r²SCAN+rVV10 gives t-ZrO₂ (space group P42/nmc) with 6.25% Y on cation sites, 1.56% compensating V_O and 1.56% uncompensated V_O, each per O site (stress-free, Zr₃₀Y₂O₆₂ SQS supercell, one configuration) (remark: this method missed its lab check) a mean static permittivity (at fixed strain) of 38.9, a lowest principal static permittivity (at fixed strain) of 21.7, a middle principal static permittivity (at fixed strain) of 45.8 and a highest principal static permittivity (at fixed strain) of 49.2.
HSE06-D3(BJ)//r²SCAN+rVV10 gives the reaction N (adatom) + P (top layer) → N (top layer) + P (adatom) (an adatom's exchange into the top layer) on clean InP(110) surface (1.47 nm² surface cell) (remark: not checked against measurements) a reaction energy of 0.45 eV.
rev-vdW-DF2 predicts that the reaction SiH4* + F* → SiH3* + HF* on Mo(110) precovered with 7.1 F per nm² (1.12 nm² cell) (remark: this method missed its lab check on clean surfaces' barriers; the layer rearranges into a higher form than its reference, and a lower one may exist; an adsorbed state may be short-lived; only an estimate, as no saddle converged) has a reverse activation barrier from the separately adsorbed products of 0.52 eV.
PBEsol gives Tl substituting for Au at the Σ7 (321)[-111] symmetric tilt grain boundary in fcc Au (1 Tl atom per 0.32 nm² of GB, loaded normal to the GB at 0 K, lateral dimensions fixed, 44-site bicrystal, minimum width 5.1 Å, GB spacing 12 Å, strain relative to the clean bicrystal length, tension positive) a normal stress (at 0% strain) of -2.4 GPa, a normal stress (at 3% strain) of 3.0 GPa and a normal stress (at 6% strain) of 6.2 GPa.
optB86b-vdW on r²SCAN geometries gives titanium diffusion via vacancies in Ta (space group Im3̄m, cubic) (on the Ta sublattice, in a pair with one Ta vacancy) (remark: the same calculation in r2SCAN missed its lab check on differences between solutes) an activation energy of diffusion with equilibrium vacancies of 3.84 eV and an activation energy of diffusion at a fixed vacancy concentration of 0.65 eV.
r²SCAN+rVV10 gives HfO₂ in the orthorhombic Pbcn structure with 12.5% Al and 12.5% Nb substitution on the cation sublattice (stress-free, Hf₂₄Al₄Nb₄O₆₄ SQS supercell, one configuration) (remark: not checked against measurements) an energy relative to the polar Pca21 phase of -5.2 meV per formula unit.
CCSD(T)//ωB97X-D3(BJ) predicts that the gas-phase dissociative electron attachment e⁻ + PH2(NEtMe) → PH2 + NEtMe⁻ (remark: not checked against measurements) has a thermochemical threshold energy at 0 K of 2.15 eV.
RPBE predicts that AuAl₂ (space group Fm3̄m, cubic) (fluorite phase, (001)[100] shear deformation with the remaining strain components free to relax) (remark: the same calculation in r2SCAN missed its lab check; the structure may change to another form before the highest stress) has an ideal shear strength (first peak of the true stress) of 4.09 GPa.
r²SCAN on r²SCAN+rVV10 geometries predicts that a C atom (in C6H18HfN3; bonded to 3 H and N; one of 6 alike) of the adsorbed product of the step Si-H* + Hf(NMe2)4 → Si-Hf(NMe2)3* + HNMe2 on Si₀.₅Ge₀.₅(100)-2×1 with 1 ML of H (one on every dimer atom) (at a coverage of 0.82/nm²) (remark: one random arrangement of the alloy; the product may have lower forms) has a Bader charge of C (ground state) of 0.40 e, a Bader charge of C (with the core hole, counting its charge) of -0.73 e, an adsorbate's gain of Bader electrons with the core hole (which overstates the charge transfer) of 0.16 and a range of the initial-state C 1s shifts over the like atoms (highest less lowest) of 0.24 eV.
r2SCAN gives C_Si at the ISF on the (111) plane in Si (space group Fd3̄m, cubic) (in the q = 0 charge state) a Bader charge of C (on the site nearest the fault plane) of -2.48 e, a distance from C to its nearest atom (on the site nearest the fault plane) of 2.012 Å, a Bader charge of C (far from the fault) of -2.47 e, a distance from C to its nearest atom (far from the fault) of 2.013 Å and a relaxation volume (far from the fault) of -24.9 Å³.
rev-vdW-DF2 on r²SCAN+rVV10 geometries predicts that one Ar atom in phosphosilicate glass (PSG) with P:Si = 1:8 (Si₃₂P₄O₇₄ model) (remark: not checked against measurements; the glass is a bond-switching model) has a barrier to permeation (highest point of the easiest path through the glass, relative to the free gas, median over 5 cells) of 1.20 eV and a barrier to diffusion (highest point of the easiest path through the glass, relative to the lowest site, median over 5 cells) of 1.41 eV.
r²SCAN + Boltzmann transport with a constant mean free path predicts that La₃B₂N₄ (space group Immm, orthorhombic) (r²SCAN geometry, a < b < c setting) (remark: this method missed its lab check; so anisotropic that a polycrystal's value can lie far from the mean) has an apparent carrier density from the size of the mean Hall coefficient at 295 K of 1.73 ×10²² cm⁻³ and a Hall mobility at 295 K per nm of mean free path of 0.807 cm²/(V s).